Computed values

At the rev-vdW-DF2 level, Al(hfac)(CH3) adsorbed on Al/Cu-terminated η2-CuAl(001) (axes b < c < a) (hfac: hexafluoroacetylacetonate) shows a max. O-C bond length (adsorbate) of 1.46 Å, a longest C–C bond in the adsorbed species of 1.52 Å and a max. C-F bond length (adsorbate) of 1.38 Å.